{"compound": "amorphous SiO2 with 4.1 OH per nm²", "system": "band of the Si-O stretch of OH bonded to Si (mixed with the motion of the slab's own bonds; 2 modes per cell) at the reacting site after the step O-H* + O-SiMe2(NMe2)* → (O)2SiMe2* + HNMe2 (earlier: SiMe2(NMe2)2 binds at O-H and loses NMe2 as HNMe2), 1.5 nm² cell", "method": "r2SCAN+rVV10", "remark": "such values missed their lab check in r2SCAN+rVV10; one small patch, and a learned potential made the glass; the product may have lower forms", "intensity-weighted centroid of the harmonic frequencies [cm-1]": 981, "harmonic frequency ω of the deuterated analog (D for H) [cm-1]": 986}
{"compound": "2×1-reconstructed (100) face of silicon with one hydrogen atom chemisorbed on every dimer atom", "system": "band of the bend of CH bonded to two C and Ru (mixed with the skeletal bend at CH bonded to two C and Ru; the 6th highest in wavenumber of 6 such; 5 modes per cell) at the reacting site after the step Si-H* + RuCp2 → Si-Ru(C5H5)* + CpH, 1.2 nm² cell", "method": "DFT (PBEsol)", "remark": "the product may have lower forms", "intensity-weighted centroid of the harmonic frequencies [cm-1]": 797}